When one impact of a neutral 8 eV He atom on bare W(100) surface (incident along the normal, on a line that passes 0.70 Å from W at the top and 1.64 Å from W 1.5 Å below the top, slab at 0 K) is calculated with r²SCAN molecular dynamics (remark: one trajectory, not a mean), the total kinetic energy of the atoms remaining at the end of the 113 fs trajectory is 0.13 eV, the change in potential energy ΔU at the end of the trajectory, t = 113 fs is 0.22 eV and the energy transferred to the surrounding solid, modelled by damping, over the full 113 fs trajectory is 0.02 eV.